First-principles data

According to HSE06, tetragonal Rh1 Sc1 Zn2 (I4/mmm) (remark: doubtful: it includes the strain energy of another functional's geometry) has an energy of formation of -0.68 eV/atom.
According to optPBE-vdW, tetragonal C1 Hf1 N2 Ta2 (I4mm) has an energy of formation of -1.18 eV/atom.
At the HSE06 level, tetragonal Mn5 Sb1 Te2 (I4/mmm) (remark: doubtful: it includes the strain energy of another functional's geometry) shows an energy of formation of 0.16 eV/atom.
According to PET-OMAD-S (machine-learned potential), AgCuAl4 (P3m1) has an energy of formation of -0.02 eV/atom.